RuCpEt(CO)2 adsorbed on dried amorphous SiO2, with strained, exposed Si and 1.4 free OH per nm², coverage 0.69 per nm², intact by r²SCAN+rVV10 (remark: one small patch, and a learned potential made the glass; the surface is metastable, as it has a lower form) -> shortest hydrogen bond donated by surface O-H groups, H···O distance 2.03 angstrom, largest adsorption-induced change in Ru-C bond length 0.021 angstrom, largest change in C–C bond distance upon adsorption 0.011 angstrom